{"formula": "clean rutile-SnO₂(110) slab", "case": "Mo atom (in F5Mo; bonded to 5 F, and to O of the surface) of reacted MoF6 (split into F5Mo (on O and Sn) and F (on Sn)), surface coverage 0.78 nm⁻²", "xc": "PBEsol ΔSCF on r2SCAN+rVV10 geometries", "remark": "its lab check passed, but had no case like this; its calibration, in a metal, may not carry over; other products may be lower; less sure, as electrons probably drifted into a level that the hole pulls down; functionals disagree widely; less sure for a transition metal in a compound", "Mo 3d5/2 binding energy (referenced to the vacuum level of the adsorbate-free surface, calibrated to one measured line) [eV]": 239.79}
{"formula": "Mo(110), with half a layer of O in threefold hollows (2×1)", "case": "surface Mo atom (bonded to O and 10 Mo, and to 2 F of the adsorbate; 1.1 Å below the adsorbate-free surface's top heavy atom) beside reacted ClF3 (split into Cl (on Mo) and 3 × F (on Mo)), coverage 0.89 per nm²", "xc": "r2SCAN ΔSCF on r2SCAN+rVV10 geometries", "remark": "its lab check passed, but had no case like this; other products may be lower", "Mo 3d5/2 core-level binding energy relative to EF (calibrated against one experimental peak) [eV]": 228.55, "Mo 3d5/2 BE shift from the substrate signal [eV]": 0.65, "Mo 3d5/2 initial-state shift vs. the substrate line [eV]": 0.76, "relaxation contribution to the Mo 3d5/2 chemical shift with respect to the substrate peak [eV]": -0.11}
{"formula": "adsorbate-free Ag(111)", "case": "Mo atom (in Cl4Mo; bonded to 4 Cl, and to 2 Ag of the surface) of the adsorbed product of the step MoCl5 → MoCl4* + Cl*, surface coverage 0.87 nm⁻²", "xc": "PBEsol ΔSCF on r2SCAN+rVV10 geometries", "remark": "its lab check passed, but had no case like this; may be in another magnetic state; its calibration, in a metal, may not carry over; the product may have lower forms; less sure for a transition metal in a compound", "Mo 3d5/2 core-level binding energy relative to EF (calibrated against one experimental peak) [eV]": 227.23}
{"formula": "bare CoSi2(111), ending in a Si-Co-Si trilayer", "case": "Mo atom (bonded to 6 F) of intact adsorbed MoF6, coverage 0.91 per nm²", "xc": "r2SCAN ΔSCF on r2SCAN+rVV10 geometries", "remark": "its lab check passed, but had no case like this; partly dissociated, with a bond stretched by over 18%; its calibration, in a metal, may not carry over; at best metastable, as a reacted form is lower; about the mean of a spin-split line; less sure for a transition metal in a compound", "Mo 3d5/2 core-level binding energy relative to EF (calibrated against one experimental peak) [eV]": 229.25}